DFT results

We ran r2SCAN with spin–orbit coupling on monoclinic Rb2Y2ZrS6 (C2/m) and found that its spin-splitting energy ΔE (VB) is 0.00 meV, its k-linear spin-splitting coefficient of the valence band is 0.00 eV Å, its CB spin splitting is 0.00 meV and its CB spin-splitting coefficient α is 0.00 eV Å.

When rhombohedral CsNaGa2Cl8 (R-3) is calculated with r2SCAN with spin–orbit coupling, the spin-splitting energy ΔE (VB) is 0.00 meV, the k-linear spin-splitting coefficient of the valence band is 0.00 eV Å, the CB spin splitting is 0.00 meV and the CB spin-splitting coefficient α is 0.00 eV Å.

When orthorhombic BaReO4Cl (Pmn21) is calculated with r2SCAN with spin–orbit coupling, the spin-splitting energy ΔE (VB) is 0.00 meV and the CB spin splitting is 0.00 meV.

When C19H10BrCl3O (P-1) is calculated with r2SCAN with spin–orbit coupling, the spin-splitting energy ΔE (VB) is 0.00 meV, the k-linear spin-splitting coefficient of the valence band is 0.00 eV Å, the CB spin splitting is 0.00 meV and the CB spin-splitting coefficient α is 0.00 eV Å.

When rhombohedral Li2AgScBr6 (R3) is calculated with r2SCAN with spin–orbit coupling, the spin-splitting energy ΔE (VB) is 110 meV and the CB spin splitting is 0.00 meV.

We ran r2SCAN with spin–orbit coupling on triclinic C11H10N4O3S2 (P-1) and found that its spin-splitting energy ΔE (VB) is 0.00 meV, its k-linear spin-splitting coefficient of the valence band is 0.00 eV Å, its CB spin splitting is 0.00 meV and its CB spin-splitting coefficient α is 0.00 eV Å.

We ran r2SCAN with spin–orbit coupling on orthorhombic CsP7 (Pbcm) and found that its spin-splitting energy ΔE (VB) is 0.00 meV, its k-linear spin-splitting coefficient of the valence band is 0.00 eV Å, its CB spin splitting is 0.00 meV and its CB spin-splitting coefficient α is 0.00 eV Å.

We ran r2SCAN with spin–orbit coupling on Ra3Mo2O6N2 (R-3m) and found that its spin-splitting energy ΔE (VB) is 0.00 meV, its k-linear spin-splitting coefficient of the valence band is 0.00 eV Å, its CB spin splitting is 0.00 meV and its CB spin-splitting coefficient α is 0.00 eV Å.

When triclinic C17H19IN2O (P-1) is calculated with r2SCAN with spin–orbit coupling, the spin-splitting energy ΔE (VB) is 0.00 meV, the k-linear spin-splitting coefficient of the valence band is 0.00 eV Å, the CB spin splitting is 0.00 meV and the CB spin-splitting coefficient α is 0.00 eV Å.

When orthorhombic Cs3TlO2 (Pmmn) is calculated with r2SCAN with spin–orbit coupling, the spin-splitting energy ΔE (VB) is 0.00 meV, the k-linear spin-splitting coefficient of the valence band is 0.00 eV Å, the CB spin splitting is 0.00 meV and the CB spin-splitting coefficient α is 0.00 eV Å.

When rhombohedral Na8CeSi6O18 (R-3m) is calculated with r2SCAN with spin–orbit coupling, the spin-splitting energy ΔE (VB) is 0.00 meV, the k-linear spin-splitting coefficient of the valence band is 0.00 eV Å, the CB spin splitting is 0.00 meV and the CB spin-splitting coefficient α is 0.00 eV Å.

When triclinic MgSb2F12 (P-1) is calculated with r2SCAN with spin–orbit coupling, the spin-splitting energy ΔE (VB) is 0.00 meV, the k-linear spin-splitting coefficient of the valence band is 0.00 eV Å, the CB spin splitting is 0.00 meV and the CB spin-splitting coefficient α is 0.00 eV Å.

We ran r2SCAN with spin–orbit coupling on cubic Na6CdI8 (Fm-3m) and found that its spin-splitting energy ΔE (VB) is 0.00 meV, its k-linear spin-splitting coefficient of the valence band is 0.00 eV Å, its CB spin splitting is 0.00 meV and its CB spin-splitting coefficient α is 0.00 eV Å.

When orthorhombic Li2SiAs2 (Ibam) is calculated with r2SCAN with spin–orbit coupling, the spin-splitting energy ΔE (VB) is 0.00 meV, the k-linear spin-splitting coefficient of the valence band is 0.00 eV Å, the CB spin splitting is 0.00 meV and the CB spin-splitting coefficient α is 0.00 eV Å.

When NaTlMg2F6 (P4/mmm) is calculated with r2SCAN with spin–orbit coupling, the spin-splitting energy ΔE (VB) is 0.00 meV, the k-linear spin-splitting coefficient of the valence band is 0.00 eV Å, the CB spin splitting is 0.00 meV and the CB spin-splitting coefficient α is 0.00 eV Å.

We ran r2SCAN with spin–orbit coupling on BaAcAlS4 (P21/m) and found that its spin-splitting energy ΔE (VB) is 0.00 meV, its k-linear spin-splitting coefficient of the valence band is 0.00 eV Å, its CB spin splitting is 0.00 meV and its CB spin-splitting coefficient α is 0.00 eV Å.

We ran r2SCAN with spin–orbit coupling on KTP-type NaTiO(PO4) and found that its spin-splitting energy ΔE (VB) is 0.00 meV and its CB spin splitting is 0.00 meV.

We ran r2SCAN with spin–orbit coupling on rhombohedral RbAuF6 (R-3m) and found that its spin-splitting energy ΔE (VB) is 0.00 meV, its k-linear spin-splitting coefficient of the valence band is 0.00 eV Å, its CB spin splitting is 0.00 meV and its CB spin-splitting coefficient α is 0.00 eV Å.

When Ba3WO5Br2 (Cmcm) is calculated with r2SCAN with spin–orbit coupling, the spin-splitting energy ΔE (VB) is 0.00 meV, the k-linear spin-splitting coefficient of the valence band is 0.00 eV Å, the CB spin splitting is 0.00 meV and the CB spin-splitting coefficient α is 0.00 eV Å.

When orthorhombic BaPtP2O7 (Pnma) is calculated with r2SCAN with spin–orbit coupling, the spin-splitting energy ΔE (VB) is 0.00 meV, the k-linear spin-splitting coefficient of the valence band is 0.00 eV Å, the CB spin splitting is 0.00 meV and the CB spin-splitting coefficient α is 0.00 eV Å.

When rhombohedral Tl2SrPbO6 (R3) is calculated with r2SCAN with spin–orbit coupling, the spin-splitting energy ΔE (VB) is 25 meV, the k-linear spin-splitting coefficient of the valence band is 0.13 eV Å, the CB spin splitting is 0.00 meV and the CB spin-splitting coefficient α is 0.18 eV Å.

We ran r2SCAN with spin–orbit coupling on monoclinic C9H6IN (P21/c) and found that its spin-splitting energy ΔE (VB) is 0.00 meV, its k-linear spin-splitting coefficient of the valence band is 0.00 eV Å, its CB spin splitting is 0.00 meV and its CB spin-splitting coefficient α is 0.00 eV Å.

When monoclinic AgScW2O8 (C2/c) is calculated with r2SCAN with spin–orbit coupling, the spin-splitting energy ΔE (VB) is 0.00 meV, the k-linear spin-splitting coefficient of the valence band is 0.00 eV Å, the CB spin splitting is 0.00 meV and the CB spin-splitting coefficient α is 0.00 eV Å.

When monoclinic KYW2O8 is calculated with r2SCAN with spin–orbit coupling, the spin-splitting energy ΔE (VB) is 0.00 meV, the k-linear spin-splitting coefficient of the valence band is 0.00 eV Å, the CB spin splitting is 0.00 meV and the CB spin-splitting coefficient α is 0.00 eV Å.

We ran r2SCAN with spin–orbit coupling on Bi2Sn2S5 (P-3m1) and found that its spin-splitting energy ΔE (VB) is 0.00 meV, its k-linear spin-splitting coefficient of the valence band is 0.00 eV Å, its CB spin splitting is 0.00 meV and its CB spin-splitting coefficient α is 0.00 eV Å.

We ran r2SCAN with spin–orbit coupling on monoclinic C9H7AgN2 (P21) and found that its spin-splitting energy ΔE (VB) is 7 meV and its CB spin splitting is 0.00 meV.

When monoclinic Ru2SeS3 (P21) is calculated with r2SCAN with spin–orbit coupling, the spin-splitting energy ΔE (VB) is 14 meV, the k-linear spin-splitting coefficient of the valence band is 0.22 eV Å and the CB spin splitting is 0.00 meV.

When AgZnPO4 (I-4) is calculated with r2SCAN with spin–orbit coupling, the spin-splitting energy ΔE (VB) is 53 meV and the CB spin splitting is 0.00 meV.

When GaSeBr (Pmn21) is calculated with r2SCAN with spin–orbit coupling, the spin-splitting energy ΔE (VB) is 11 meV, the k-linear spin-splitting coefficient of the valence band is 0.33 eV Å, the CB spin splitting is 0.00 meV and the CB spin-splitting coefficient α is 0.17 eV Å.

When CsAgPbF6 (P312) is calculated with r2SCAN with spin–orbit coupling, the spin-splitting energy ΔE (VB) is 6 meV and the CB spin splitting is 0.00 meV.

We ran r2SCAN with spin–orbit coupling on monoclinic VO(AsO4) (Cc) and found that its spin-splitting energy ΔE (VB) is 0.00 meV and its CB spin splitting is 0.00 meV.

When K2In2SnO6 (C2/m) is calculated with r2SCAN with spin–orbit coupling, the spin-splitting energy ΔE (VB) is 0.00 meV, the k-linear spin-splitting coefficient of the valence band is 0.00 eV Å, the CB spin splitting is 0.00 meV and the CB spin-splitting coefficient α is 0.00 eV Å.